Calculated properties

When NH3* → NH2* + H* on EtCp-precovered Ir(111) (1.2 EtCp/nm²) (simulation cell of 1.61 nm² in the surface plane) is calculated with harmonic transition-state theory on optB88-vdW//rev-vdW-DF2 (remark: the same calculation in rev-vdW-DF2 missed its lab check on clean surfaces' barriers; any barrier to entering the layer is left out), the log10 of the unblocked reaction probability per gas-surface encounter at 300 °C (no blocking by the layer) is -3.7. When an In atom (bonded to 5 O at 2.03 to 2.40 Å) in amorphous In2O3 (defect-free, quenched sample 4) is calculated with r2SCAN with semicore states (remark: such values missed their lab check, which had only other elements; a learned potential made the glass; the sign means little, as η is near 1), the C_Q (e²qQ/h) of ¹¹⁵In is 335 MHz. When the gas-phase dissociative electron attachment e⁻ + Ti(NEt2)2 → Ti(NEt2) + NEt2⁻ is calculated with r2SCAN-D4//ωB97X-D3(BJ) (remark: not checked against measurements; a ground state's spin is unsure), the thermochemical onset at 0 K is 2.82 eV. We ran LAK on r2SCAN geometries on an O atom (bonded to 4 Ga; to 3 Ga without the defect; 3.39 Å from the defect) at an O vacancy holding one H (charge +1; as H on metal; the missing O was bonded to 3 Ga; nearest metals Ga at 2.0 Å, Ga at 2.2 Å, Ga at 2.7 Å, Ga at 3.0 Å and Ga at 3.3 Å) in amorphous InGaO_x (In/Ga = 1/5) (remark: such values missed their lab check; a learned potential made the glass; includes a lasting rearrangement of the glass; the sign means little, as η is near 1) and found that its C_Q (e²qQ/h) of ¹⁷O is 2.87 MHz. We ran DFT (r2SCAN) on interstitial O in amorphous InGaZnO4 of low density (4.75 g/cm³) (at a site where it rests at charge 0 as a peroxide ion, with O bonded to In at 2.17 Å, In at 2.25 Å, and O bonded to Zn at 2.09 Å, In at 2.16 Å) (remark: a learned potential made the glass; not checked against measurements, and a related check on crystals missed; the RPA puts such levels lower in energy; one site in one model; includes a lasting rearrangement of the glass) and found that its charge-state transition level (0/-2) under the CBM is 0.88 eV. When tetrakis(dimethylamido)hafnium adsorbed on a full inhibitor layer of trimethoxy(propyl)silane (bound by Si(nPr)(OMe)3 → SiC5H13O2* + CH2O* + ½ H2; 2.0 per nm²) on clean W(110) (10 Pa gas pressure, 1.48 nm² cell) is calculated with transition-state theory on r2SCAN+rVV10 (remark: not checked against measurements; the inhibitors move aside, over an unknown barrier; with estimated vibrations), the common logarithm of the fraction of sites occupied by the intact molecule at equilibrium at 250 °C, disregarding reactions is -7.5. When Pt5ZnP [P4/mmm] (cell and coordinates from the r²SCAN meta-GGA) is calculated with PBEsol + Boltzmann transport with a constant mean free path (remark: the same calculation in r2SCAN missed its lab check), the ordinary Hall coefficient for B ∥ a and ω_cτ ≪ 1 at 295 K (R_H < 0 for electrons) is 5.36 ×10⁻¹⁰ m³/C, the low-field ordinary R_H (295 K, H ∥ c) is 2.03 ×10⁻¹⁰ m³/C and the ordinary Hall effect (OHE) coefficient averaged over orientations at 295 K (weak field, negative for electrons) is 4.25 ×10⁻¹⁰ m³/C. When rutile-phase TiO2 containing 1 Al and 1 Ta in place of Ti atoms per 8 formula units (energetically preferred among sampled configurations, (110) thin film coherent with IrO2, Cm structure, axes a ≤ b of the rutile parent cell) is calculated with DFT (LDA) (remark: not checked against measurements; for one orientation of the dopants; undoped rutile TiO2 comes out much too soft; includes local shifts around the defects), the average Ti polar off-centering along a is 0.038 Å, the average Ti polar off-centering along b is 0.038 Å and the average Ti polar off-centering along c is 0.148 Å. When a freestanding (101)-oriented nonpolar Pbcn HfO2 thin film with a thickness of 12 cation layers (Miller indices referred to a 4.9 × 5.7 × 5.2 Å cell, clean surface) is calculated with one-shot HSE06 on r2SCAN+rVV10 orbitals and geometries (remark: not checked against measurements; the k-mesh can miss a band edge), the mean IE of the two faces is 7.51 eV, the mean electron affinity of the two faces is 1.97 eV and the theoretical band-gap energy (counting any surface states) is 5.54 eV. We ran scalar-relativistic ωB97M-V on the isolated neutral Mg–Mn diatomic system (classical trajectories on the repulsive branch of the lowest potential curve found, at the stated c.m. energy) (remark: not checked against measurements) and found that its σ_m at 100 eV is 2.95 Å², its σ_m at 300 eV is 1.64 Å², its σ_m at 1000 eV is 0.744 Å² and its σ_m at 3000 eV is 0.340 Å². When RhSi [Pnma] (r2SCAN structure, axes b < a < c) is calculated with LAK, the resistivity–mean free path product for transport along a, constant-λ approximation is 111 ×10⁻¹⁶ Ω m², the ρ₀λ product along b (constant mean free path approximation) is 16.7 ×10⁻¹⁶ Ω m², the ρ₀λ product along c (constant mean free path approximation) is 30.4 ×10⁻¹⁶ Ω m² and the product of bulk resistivity and electron mean free path ρ_0λ (constant λ, conductivity averaged over directions) is 29.5 ×10⁻¹⁶ Ω m². We ran harmonic transition-state theory on r2SCAN+rVV10//rev-vdW-DF2 on the reaction SiH2I2* → SiHI2* + H* on Si-terminated CoSi2(111) precovered with 4.0 (Cp) per nm² (1.49 nm² cell) (remark: the same calculation in rev-vdW-DF2 missed its lab check on clean surfaces' barriers) and found that its log10 k_fwd (s⁻¹) at 200 °C is 4.0, its log10 k_fwd (s⁻¹) at 300 °C is 5.6, its log10 k_fwd (s⁻¹) at 400 °C is 6.7 and its log10 of the unblocked reaction probability per gas-surface encounter at 300 °C (no blocking by the layer) is -6.4.